{"formula": "(110) inverse Heusler Mn2CoAl surface", "case": "8.0 Å thick", "xc": "DFT-PBEsol", "remark": "doubtful", "magnetic moment [μB/atom]": 0.9}
{"formula": "(110) TiVSi4 surface", "sg": "F222", "case": "4.1 Å thick", "xc": "DFT-PBE", "E_vac − E_F [eV]": 4.0}
{"formula": "BiSbSeTe2", "case": "neutral antisite tellurium on the antimony sublattice (Te_Sb) in a sheet, 20 atoms per supercell, pure elements as reference", "xc": "DFT-PBE", "formation energy E_f [eV]": 1.0}
{"formula": "M-type LuTaO4", "sg": "C2/c", "xc": "DFT-PBE", "a-axis length [Å]": 6.939, "lattice constant b [Å]": 10.88, "c lattice constant [Å]": 5.049}
{"formula": "Bi3SbTe6", "sg": "Pm", "case": "isolated sheet, 2-layer", "xc": "DFT (LDA)", "E_vac − E_VBM [eV]": 5.2}
{"formula": "CrNb3S6", "sg": "P6322", "case": "neutral antisite chromium on the niobium sublattice (Cr_Nb) (site 2 of 2), 40-site supercell", "xc": "AM05", "DOS near E_F (about ±0.4 eV) [states/eV per atom]": 0.294, "spin polarisation in the vicinity of the Fermi level [%]": 51.72, "total spin magnetic moment of the cell [μ_B]": 13.12, "largest local spin magnetic moment μ_spin [μ_B]": 2.825}
{"formula": "NbW3S8", "sg": "Pmm2", "case": "neutral S vacancy (site 1 of 4), 24-atom cell", "xc": "PBE+D3(BJ)", "remark": "doubtful", "DOS near E_F (about ±0.4 eV) [states/eV per atom]": 0.271}
{"formula": "Zr3Se4Te2", "sg": "P3m1", "case": "neutral missing selenium atom (v_Se) (site 3 of 4), 36 atoms per supercell, pure elements as reference", "xc": "DFT-r2SCAN", "remark": "doubtful: it includes the strain energy of another functional's geometry", "formation energy E_f [eV]": 3.9}
{"formula": "(11-20) α-silver gallate surface", "sg": "R-3m", "case": "4.5 Å thick", "xc": "DFT-PBEsol", "specific surface energy [J/m²]": 1.1}
{"formula": "HfSiC2", "sg": "P3m1", "case": "N substituting for C (next to 1 Si), 1 in 16", "xc": "DFT-PBE", "total spin magnetic moment of the cell [μ_B]": 0.999, "largest local spin magnetic moment μ_spin [μ_B]": 0.091}
{"formula": "(001) LiAg2 surface", "sg": "P2/m", "case": "13.8 Å thick", "xc": "MACE-MPA-0 (machine-learned potential)", "specific surface energy [J/m²]": 0.7}
{"formula": "C15 CaIr2", "xc": "DFT-PBEsol", "DOS near E_F (about ±0.4 eV) [states/eV per atom]": 0.887}
{"formula": "tetradymite-type Bi2Te2Se", "sg": "R-3m", "case": "sheet, 2 layers", "xc": "r2SCAN+D3(BJ)", "average electron effective mass [m₀]": 0.10}
{"formula": "ScAg2", "sg": "I4/mmm", "case": "hafnium replacing scandium (Hf_Sc), dopant: Hf, 20%", "xc": "DFT (LDA)", "DOS near E_F (about ±0.4 eV) [states/eV per atom]": 0.433}
{"formula": "InGaAl2N4", "sg": "P-42m", "case": "silicon replacing aluminum (Si_Al), sublattice concentration 1/8", "xc": "DFT-r2SCAN", "energy of substitution [eV]": 2.2}
{"formula": "ordered Sn0.75Ge0.25O2", "sg": "C2/m", "case": "vanadium replacing tin (site 1 of 2), sublattice concentration 1/12", "xc": "DFT-r2SCAN", "a-axis length [Å]": 9.251, "lattice constant b [Å]": 6.222, "c lattice constant [Å]": 4.674, "average distance from the dopant site to its 6 nearest neighbors [Å]": 1.950, "change in average atomic volume [%]": -1.250}